First-principles data

We ran DFT-PBE on CaFe4O8Zn (R3m) and found that its formation enthalpy is -1.48 eV atom⁻¹. We ran rev-vdW-DF2 on Ta2Te (P4/nmm) and found that its formation enthalpy is -0.20 eV atom⁻¹. When AgAuGa4 (Pmn2_1) is calculated with DFT-PBEsol, the formation enthalpy is -0.10 eV atom⁻¹. When Mo3S8W (Imm2) is calculated with r2SCAN+rVV10 (remark: doubtful: it includes the strain energy of another functional's geometry), the formation enthalpy is -1.04 eV atom⁻¹. We ran DFT-PBE on CGe2 (P-3m1) and found that its formation enthalpy is 1.25 eV atom⁻¹. We ran DFT-PBEsol on Co2Pd3Si10 (I4/mmm) and found that its formation enthalpy is -0.43 eV atom⁻¹. When In2SeTe (P6_3mc) is calculated with PET-OMAD-S+D3(BJ) (machine-learned potential), the formation enthalpy is -0.30 eV atom⁻¹. When Al2In2PSb3 (Pmm2) is calculated with SevenNet-l3i5 (machine-learned potential), the formation enthalpy is -0.19 eV atom⁻¹. When Ca2TiRuO6 (P4/mmm) is calculated with DFT-PBEsol (remark: doubtful: it includes the strain energy of another functional's geometry), the formation enthalpy is -2.53 eV atom⁻¹. We ran MACE-MPA-0 (machine-learned potential) on CoNi3Si4Ti4 (Pm) and found that its formation enthalpy is -0.85 eV atom⁻¹. We ran PBE+U on Cr3O6Sr (C2/m) and found that its formation enthalpy is -2.43 eV atom⁻¹. We ran PET-OMAD-S+D3(BJ) (machine-learned potential) on Al5As3Sb2 (C2) and found that its formation enthalpy is -0.21 eV atom⁻¹. When F6Hg2Sn (P-31m) is calculated with DFT (r2SCAN), the formation enthalpy is -1.80 eV atom⁻¹. When HfMg2 (Fd-3m) is calculated with r2SCAN+rVV10 (remark: doubtful: it includes the strain energy of another functional's geometry), the formation enthalpy is 0.25 eV atom⁻¹. When Ga2In2SSe3 (P3m1) is calculated with DFT-PBEsol (remark: doubtful: it includes the strain energy of another functional's geometry), the formation enthalpy is -0.50 eV atom⁻¹. We ran DFT-PBEsol on Mg4SSeTe2 (P-42m) and found that its formation enthalpy is -1.03 eV atom⁻¹. When SiGe (P63/mmc) is calculated with DFT (r2SCAN) (remark: doubtful: it includes the strain energy of another functional's geometry), the formation enthalpy is 0.47 eV atom⁻¹. We ran PET-OMat-S (machine-learned potential) on Li2MnCoP2 (P-4m2) and found that its formation enthalpy is -0.68 eV atom⁻¹. We ran PET-OMat-S (machine-learned potential) on MoNb (Pm-3m) and found that its formation enthalpy is -0.09 eV atom⁻¹. When Al2NbO8Ta (Immm) is calculated with r2SCAN+rVV10 (remark: doubtful: it includes the strain energy of another functional's geometry), the formation enthalpy is -3.13 eV atom⁻¹. We ran PET-OMAD-S (machine-learned potential) on CMo2N3Ti2 (R3m) and found that its formation enthalpy is -1.00 eV atom⁻¹. When InN5Sc4 (I4/mmm) is calculated with DFT-PBEsol, the formation enthalpy is -1.62 eV atom⁻¹. We ran DFT-PBE on Al3O6Sc (R3) (remark: doubtful: it includes the strain energy of another functional's geometry) and found that its formation enthalpy is -3.24 eV atom⁻¹. When magnesium metasilicate (Ibam) is calculated with PBE+D3(BJ), the formation enthalpy is -2.83 eV atom⁻¹. In experiments on MgSiO3 (enstatite (orthorhombic), Pbca), the formation enthalpy is -1546.8 kJ/mol (298.15 K). When PbZrO2Se (P4/mmm) is calculated with DFT-PBEsol (remark: doubtful: it includes the strain energy of another functional's geometry), the formation enthalpy is -1.87 eV atom⁻¹. When GeO4Sn (Pnc2) is calculated with DFT (LDA), the formation enthalpy is -1.99 eV atom⁻¹. We ran optB88-vdW on O9Sr3Ti2Zr (P-3m1) (remark: doubtful: it includes the strain energy of another functional's geometry) and found that its formation enthalpy is -3.55 eV atom⁻¹. We ran PET-MAD-S 1.6 (machine-learned potential) on Ge5N8Sn (I-4) and found that its formation enthalpy is -0.04 eV atom⁻¹. When O6SnSr2Ta (P4/mmm) is calculated with DFT-PBEsol, the formation enthalpy is -2.63 eV atom⁻¹. We ran PET-OMat-S (machine-learned potential) on ε-niobium nitride (initially P63/mmc) and found that its formation enthalpy is -0.92 eV atom⁻¹. As measured, NbN (hexagonal) has a formation enthalpy of -56.8 kcal/mol. We ran DFT-PBEsol on CGe5Sn4 (R3m) and found that its formation enthalpy is 0.40 eV atom⁻¹. We ran DFT (LDA) on Ti6VSiC4 (P-6m2) (remark: doubtful: it includes the strain energy of another functional's geometry) and found that its formation enthalpy is -0.73 eV atom⁻¹.